First-principles data

Formula  Space group  System  Functional  Remark  Result
cubic boron nitride  -  p-type transport  r2SCAN + SOC  -  maximum S²σ/τ at room temperature 20 ×10¹⁰ W/(m K² s); maximum S²σ/τ at 600 K 54 ×10¹⁰ W/(m K² s); maximum S²σ/τ at 900 K 95 ×10¹⁰ W/(m K² s)
tetragonal Sc4SbTe3  I4/mmm, #139  -  PBEsol + SOC  -  maximum phonon energy 28 meV
tetragonal NbNi6Al  P4/mmm, #123  -  DFT-r2SCAN  -  a-axis resistivity at room temperature 15 μΩ cm; ρc(300 K) 22 μΩ cm
Gd2MoO6  C2/c  at 300 K  DFT-r2SCAN  -  κph 2.6 W/mK; κL (isotopically pure) 2.7 W/mK; lattice thermal conductivity κL for 100 nm grains 2.1 W/mK; lattice component of thermal diffusivity 1.1 mm²/s; volumetric heat capacity at constant volume 2.43 MJ/(m³ K); heat-capacity-weighted relative anharmonic linewidth (% of phonon frequency) 2.5
triclinic Cu2ZnSnSeS3  P1, #1  T/K = 300  DFT-r2SCAN  -  frequency at which the normalised accumulated lattice thermal conductivity reaches 50% 32 cm⁻¹; frequency at which the normalised accumulated lattice thermal conductivity reaches 90% 61 cm⁻¹
cubic AgSc5Te8  F-43m, #216  T/K = 300  r2SCAN+rVV10  -  50% thermal conductivity accumulation frequency at 100 nm grain size 32 cm⁻¹; 90% thermal conductivity accumulation frequency at 100 nm grain size 80 cm⁻¹
KNaPrTaO5  P4/nmm  -  DFT-r2SCAN  without LO-TO splitting  highest-frequency Γ mode without LO–TO splitting 825 cm⁻¹
Sc2(SeO3)(SeO4)(TeO3)  P21/c  -  DFT-r2SCAN  -  square root of the a-axis mean-square displacement of Sc at 298 K 0.079 Å; b-axis RMS displacement of Sc at 298 K 0.087 Å; rms displacement of Sc along c at 298 K 0.100 Å; square root of the a-axis mean-square displacement of Te at 298 K 0.083 Å; b-axis RMS displacement of Te at 298 K 0.084 Å; rms displacement of Te along c at 298 K 0.091 Å
monoclinic Bi3FeO7  P21, #4  -  r2SCAN+U and PBEsol+U  -  highest infrared-active longitudinal optical mode frequency 640 cm⁻¹
orthorhombic Sr2MnZrS5  Cmc21, #36  T/K = 300  DFT-r2SCAN  -  frequency at which the normalised accumulated lattice thermal conductivity reaches 50% 42 cm⁻¹; frequency at which the normalised accumulated lattice thermal conductivity reaches 90% 137 cm⁻¹
tetragonal NaSbCl2F4  P42/m, #84  -  DFT-r2SCAN  -  mean Na on-site force constant 41 N/m; mean Sb on-site force constant 634 N/m; mean Cl on-site force constant 100 N/m; mean F on-site force constant 145 N/m
monoclinic BaPd2S4  P21/m, #11  -  r2SCAN + SOC  The undoped crystal's own electrons and holes change the coefficient by 10 μV/K or more up to 10¹⁸ per cm³ at 900 K, and the second set's often at heavier doping and lower temperature too. Those values hang on the gap, and on giving electrons and holes the same relaxation time. r2SCAN usually makes a gap too narrow. HSE06 gives these bands a gap of 1.78 eV  electrical conductivity per relaxation time σ/τ of the undoped material in its most conductive direction at 600 K 0.00051 ×10¹⁸ per Ω m s; electrical conductivity per relaxation time σ/τ of the undoped material in its most conductive direction at 900 K 0.026 ×10¹⁸ per Ω m s; electrical conductivity divided by relaxation time (undoped, second-best conducting axis, 600 K) 0.00025 ×10¹⁸ per Ω m s; electrical conductivity divided by relaxation time (undoped, second-best conducting axis, 900 K) 0.013 ×10¹⁸ per Ω m s; lowest principal conductivity over scattering time at 600 K without doping 0.00021 ×10¹⁸ per Ω m s; lowest principal conductivity over scattering time at 900 K without doping 0.011 ×10¹⁸ per Ω m s
monoclinic ZrGe2F8  C2/m, #12  conduction-band electrons  HSE06 + SOC  -  Seebeck coefficient (1e+18 cm⁻³ doping, 600 K) -754 μV K⁻¹; Seebeck coefficient (1e+19 cm⁻³ doping, 600 K) -556 μV K⁻¹; Seebeck coefficient (1e+20 cm⁻³ doping, 600 K) -357 μV K⁻¹; Seebeck coefficient (1e+21 cm⁻³ doping, 600 K) -162 μV K⁻¹
Ce2(CN2)NCl  Cmmm  -  DFT-HSE06  -  optical permittivity ε_opt 6.17; optical refractive index 2.48; refractive index anisotropy (Δn) 0.785; normal-incidence reflectance below the band gap 0.181; high-frequency polarizability α∞ 18.5 Å³ per formula unit
SrCu2O3  Cmmm  at 600 K  DFT-r2SCAN  -  frequency at which the normalised accumulated lattice thermal conductivity reaches 50% 78 cm⁻¹; frequency at which the normalised accumulated lattice thermal conductivity reaches 90% 256 cm⁻¹
tetragonal MgPt5P  P4/mmm, #123  -  DFT-r2SCAN  -  rms displacement of Mg along c at 298 K 0.081 Å; root mean square atomic displacement (Mg, ⊥ c, 298 K) 0.082 Å; rms displacement of Pt along c at 298 K 0.066 Å; root mean square atomic displacement (Pt, ⊥ c, 298 K) 0.068 Å; rms displacement of P along c at 298 K 0.070 Å; root mean square atomic displacement (P, ⊥ c, 298 K) 0.069 Å
Sc3Rh5B2  P4/mbm  -  DFT-r2SCAN  -  relative increase in electrical resistivity with temperature at room temperature 0.40 % per K; volume resistivity at 77 K 2.1 μΩ cm; electrical resistivity ρ at room temperature of a 8 nm wire oriented along the most favourable of the three axes 13 μΩ cm; current-weighted carrier mean free path ℓ (300 K) 12 nm; τ_Drude (300 K) 21 fs; Wiedemann–Franz estimate of κe at room temperature 44 W/mK
triclinic LiAl(PO4)(OH)  P-1, #2  p-type transport  HSE06 + SOC  -  maximum S²σ/τ at room temperature 14 ×10¹⁰ W/(m K² s); maximum S²σ/τ at 600 K 21 ×10¹⁰ W/(m K² s); maximum S²σ/τ at 900 K 25 ×10¹⁰ W/(m K² s)
AgCrSe2  R3m  -  r2SCAN and HSE06  -  optical permittivity ε_opt 11.4; ionic permittivity 9.93; optical refractive index 3.38; refractive index anisotropy (Δn) 0.273; normal-incidence reflectance below the band gap 0.295; high-frequency polarizability α∞ 14.8 Å³ per formula unit
trigonal AgNiAuF6  P-31c, #163  -  r2SCAN+U  -  mean vibrational wavenumber of the Ag sublattice 97 cm⁻¹; mean vibrational wavenumber of the Ni sublattice 225 cm⁻¹; mean vibrational wavenumber of the Au sublattice 125 cm⁻¹; mean vibrational wavenumber of the F sublattice 262 cm⁻¹
rhombohedral SrHgO2  R-3m, #166  conduction-band electrons  HSE06 + SOC  -  Seebeck coefficient (1e+18 cm⁻³ doping, 600 K) -707 μV K⁻¹; Seebeck coefficient (1e+19 cm⁻³ doping, 600 K) -508 μV K⁻¹; Seebeck coefficient (1e+20 cm⁻³ doping, 600 K) -313 μV K⁻¹; Seebeck coefficient (1e+21 cm⁻³ doping, 600 K) -136 μV K⁻¹
orthorhombic Cu2CoO3  Pmmn, #59  -  r2SCAN+U  -  1D u_rms(Cu) at 0 K 0.041 Å; 1D u_rms(Co) at 0 K 0.042 Å; 1D u_rms(O) at 0 K 0.056 Å
ZnBeSe2  P-4m2  electrons  r2SCAN + SOC  -  largest ratio of power factor to scattering time at room temperature with a thermopower of at least 100 μV/K in magnitude 7.5 ×10¹⁰ W/(m K² s); largest ratio of power factor to scattering time at 600 K with a thermopower of at least 100 μV/K in magnitude 39 ×10¹⁰ W/(m K² s)
tetragonal MgAl2Te4  I-4, #82  T/K = 600  r2SCAN+rVV10  -  frequency at which the normalised accumulated lattice thermal conductivity reaches 50% 34 cm⁻¹; frequency at which the normalised accumulated lattice thermal conductivity reaches 90% 79 cm⁻¹
orthorhombic MoO2F2 (molybdenum dioxydifluoride)  Cmcm, #63  T/K = 300  r2SCAN+rVV10  -  κph 4.6 W/mK; κL (isotopically pure) 4.6 W/mK; lattice thermal conductivity κL for 100 nm grains 4.0 W/mK; lattice component of thermal diffusivity 1.9 mm²/s; volumetric heat capacity at constant volume 2.45 MJ/(m³ K); heat-capacity-weighted relative anharmonic linewidth (% of phonon frequency) 2.5
Ca2FeAlO5  Ima2  at 300 K  r2SCAN+U  -  cubic force at classical thermal amplitudes (% of harmonic) 15; four-phonon percentage of the total scattering rate of heat-carrying phonons 13; percentage of κ_lat carried by phonon coherences 29
Sc2CO  R-3m  -  DFT-r2SCAN  -  mean Sc on-site force constant 213 N/m; mean C on-site force constant 217 N/m; mean O on-site force constant 118 N/m
AsTe  Fm-3m  -  PBEsol + SOC  -  relative increase in electrical resistivity with temperature at room temperature 0.35 % per K; volume resistivity at 77 K 2.2 μΩ cm; electrical resistivity ρ at room temperature of a 8 nm wire oriented along the most favourable of the three axes 15 μΩ cm; current-weighted carrier mean free path ℓ (300 K) 5.8 nm; τ_Drude (300 K) 3.6 fs; Wiedemann–Franz estimate of κe at room temperature 67 W/mK
tetragonal Bi2O2Se (bismuth oxyselenide)  I4/mmm, #139  -  HSE06 + SOC  -  σ/τ at zero doping and T = 600 K 0.0035 ×10¹⁸ per Ω m s; σ/τ at zero doping and T = 900 K 0.088 ×10¹⁸ per Ω m s
trigonal MgZnSe2  P3m1, #156  -  r2SCAN and r2SCAN+rVV10  -  n (E ⊥ c) 2.297; refractive index for light polarized along the c axis 2.272
trigonal CsAu3Se2  P-3m1, #164  conduction-band electrons  r2SCAN + SOC  -  largest ratio of power factor to scattering time at room temperature with a thermopower of at least 100 μV/K in magnitude 14 ×10¹⁰ W/(m K² s)
rhombohedral Sr2NH (strontium nitride hydride)  R-3m, #166  T/K = 300  DFT-r2SCAN  -  frequency at which the normalised accumulated lattice thermal conductivity reaches 50% 58 cm⁻¹; frequency at which the normalised accumulated lattice thermal conductivity reaches 90% 134 cm⁻¹